Computed values

Calculations on HgCd2F6 [P3112] with DD-RSH-CAM with spin-orbit coupling yield a theoretical band gap of 6.8 eV.
With HSE06, we obtain for RhSn12Ge2AsO32 [Fmmm] a formation energy of -1.6 eV per atom.
Calculations on La5Ga12 [R-3m] (face: (0 0 1)) with r²SCAN+rVV10, with faces that a learned potential relaxed and DFT didn't yield a formation energy of a 5 nm particle, from slabs that a learned potential relaxed and DFT didn't of -0.489 eV per atom.
Calculations on ZnBeSiO4 [R-3] with r2SCAN yield a formation energy of -2.6 eV per atom.
With r2SCAN, we obtain for a neutral Gd vacancy in La4Gd12Al16O47 [Pm] a change of the net moment by a vacancy of -6 μB.
With HSE06, we obtain for IrSi2 [Cmce] a theoretical band gap of 0.0 eV.
With r2SCAN, we obtain for CaNd2Pt2 [R-3] a formation energy of -1.0 eV per atom.
Calculations on the (105) surface of DyRh2B2 [I4/mmm] with r2SCAN yield a work function of 3.4 eV.